{"compound": "pristine Cu(111)", "system": "reaction [C4H9S]* + AlMe3 → Me* + [C4H9S]AlMe2 (AlMe3 = trimethylaluminium) at a full inhibitor layer of butanethiol (bound by BuSH → C4H9S* + ½ H2; 6.1 per nm²), less one molecule per cell,, cell footprint 1.48 nm²", "method": "r²SCAN+rVV10", "transition-state Al–S distance (reacting atoms) [Å]": 3.13, "transition-state Al–C distance (reacting atoms) [Å]": 3.19, "transition-state C–Cu distance (reacting atoms) [Å]": 2.09}